DFT results

At the HISS level, a $\mathrm{Pb_{Sn}}$ center (site 1 of 2) in In$_5$Sn$_3$ (space group P4/mmm, tetragonal) (16.7% Pb substitution) shows a density of states N(E) averaged over approximately E$_F$ ± 0.4 eV of 0.425 states/eV per atom. According to r2SCAN+D3(BJ)-ATM, a $\mathrm{Ir_{Ag}}$ center in chalcopyrite AgAlTe$_2$ (on 1 of 10 sublattice sites) has a substitution energy E$_{sub}$ of 2.51 eV.